Computed values

| formula | symmetry | case | functional | remark | result |
|---|---|---|---|---|---|
| gas-phase reaction MoCl4 → MoCl3 + Cl | - | - | a collision-limit estimate on ωB97M(2)//PBE0-D3(BJ) | not checked against measurements | upper bound on log10(k∞/s⁻¹) at 200 °C -19.5; upper bound on log10(k∞/s⁻¹) at 300 °C -13.1; upper bound on log10(k∞/s⁻¹) at 400 °C -8.6 |
| In-Ga-Zn oxide (amorphous, 4:2:3 metal atomic ratio) | - | O atom (bonded to 3 In; 2.97 Å from the defect) at interstitial H (charge +1; as a hydroxyl; nearest metals Zn at 2.5 Å, In at 2.6 Å, In at 2.9 Å, In at 3.1 Å and Ga at 3.2 Å) | r²SCAN | not checked against measurements; a learned potential made the glass; without the cell's charged background, about 0.2 eV higher per unit of positive charge; with the core hole its sign may differ | initial-state O 1s core-level binding energy shift relative to the O average in the defect-free film 0.25 eV; initial-state ΔBE(O 1s) vs. the same atom without the defect 0.30 eV |
| the gas-phase dissociative electron attachment e⁻ + RuCp(CO)2 → RuCp(CO)⁻ + CO | - | - | ωB97M-V//ωB97X-D3(BJ) | not checked against measurements | thermochemical reaction threshold ΔE(0 K) 1.03 eV |
| SiClCH3(ads) on CoSi(100) with Co/Si termination | - | - | rev-vdW-DF2 | - | net QTAIM charge on the adsorbate 0.08 e; work function change upon adsorption at one adsorbate per 1.17 nm² -0.17 eV; highest-frequency harmonic mode of the adsorbate 3031 1/cm |
| inward diffusion of O at the Ru(0001) surface | - | 1.7 O atoms/nm², from its most stable site up to 2.15 Å deep to that 2.15 to 4.3 Å deep | rev-vdW-DF2 + harmonic transition-state theory | - | log₁₀(k/s⁻¹) at 200 °C -14.7; log₁₀(k/s⁻¹) at 300 °C -9.8; log₁₀(k/s⁻¹) at 400 °C -6.4 |
| TiO2(101) (anatase, clean surface) | - | ordered monolayer of the phosphonic acid C10H6F17O3P (R-PO(OH)2 → RPO3H* + H*, R = 1H,1H,2H,2H-perfluorodecyl, H* on a surface anion), 2.58 molecules per nm², 1 per cell | optB88-vdW on rev-vdW-DF2 geometries | this kind of calculation missed its lab check; such changes were mostly too negative | coating-induced work function change Δφ from the vacuum level shift under flat-band conditions 0.02 eV |
| gas-phase ion-pair formation e⁻ + InMe2I → InMe2⁺ + I⁻ + e⁻ | - | - | B2GP-PLYP-D3(BJ)//ωB97X-D3(BJ) | not checked against measurements | thermochemical reaction threshold ΔE(0 K) 6.10 eV |
| amorphous In-Zn mixed oxide with a molar In-to-Zn ratio of 1:2 | - | Zn atom (bonded to 4 O at 1.94 to 2.07 Å), defect-free, quenched sample 1 | r2SCAN with semicore states | such values missed their lab check; a learned potential made the glass | ⁶⁷Zn C_Q 21.4 MHz |
| first transition state (TS1) in the aqueous reaction of H2O with Si(OH)3-NHSi(CH3)3 (SiCN model cluster, Si-N bond cleavage) | - | 3 further explicit waters, in pure water, associative path; at this point: Si-O forms and 2 H transfers | ωB97M-V/SMD//B3LYP-D4 | - | Si–N(leaving group) Wiberg bond index 0.51; q_IAO(central Si) 1.86 e; IAO charge q(N) of the leaving atom -0.92 e; Si-O Wiberg bond order (forming bond) 0.24 |
| gas-phase reaction RuOF3 → RuOF2 + F | - | - | PBE0-D3(BJ) | not checked against measurements; a ground state's spin is unsure | ΔH_298K of reaction 298.4 kJ mol⁻¹; reaction entropy ΔS at T = 298 K and p = 1 bar 119 J/(mol K) |
| aqueous [CeF4(H2O)4] | - | dodecahedral, singlet | ωB97M-V/SMD//B3LYP-D4 with no outer waters | - | HOMO energy -11.974 eV; lowest virtual orbital energy εL (possibly a diffuse state) -1.209 eV; ΔE_solv (continuum model) -171.0 kJ mol⁻¹; dipole magnitude 5.56 D |
| trigonal NNb2 | P-31m, No. 162 | Al_Nb defect | RPBE on r2SCAN geometries | not checked against measurements | Al impurity formation energy, referenced to bulk Al and bulk Nb 1.23 eV |
| a-SiO2 with an OH site density of 4.1 sites/nm² | - | reaction O-H* + Ru(cymene)(chd) → O-Ru(cymene)(chd·H)* (Ru(cymene)(chd) = (1,3-cyclohexadiene)(p-cymene)ruthenium) at a full inhibitor layer of bis(dimethylamino)dimethylsilane (bound by SiMe2(NMe2)2 + H* → SiC4H12N* + C2H7N; 2.1 per nm²), 1.45 nm² cell | r2SCAN+rVV10 | an unconfirmed saddle; one patch of a glass that a learned potential made; the slab has a lower form | reacting H–C bond distance at the saddle point 1.11 Å; reacting Ru–O bond distance at the saddle point 3.14 Å; reacting O–H bond distance at the saddle point 2.18 Å; reacting Ru–C bond distance at the saddle point 2.75 Å |
| cyclo[CCCHCHCCCHCH]* ⟶ CHCHCCCHCHCC* on IrAl(110) with mixed Al/Ir termination | - | - | optB88-vdW//rev-vdW-DF2 | not checked against measurements | ΔE of reaction with adsorbates at infinite separation 0.05 eV |
| gas-phase dissociative electron attachment e⁻ + TiCp(NH2) → Ti(NH2)⁻ + Cp | - | - | ωB97M-V//ωB97X-D3(BJ) | not checked against measurements | thermochemical reaction threshold ΔE(0 K) 3.66 eV |
| isolated slab with 8 metal-atom layers built from bulk non-polar Pbcn Hf0.5Zr0.5O2 in the (100) orientation | - | indexed on a 4.9 × 5.7 × 5.2 Å cell, Hf and Zr in alternate planes, bare | r2SCAN+rVV10 | the same calculation in HSE06 missed its lab check; the k-mesh can miss a band edge | bulk-referenced ionization potential (average of the two surfaces) 7.92 eV |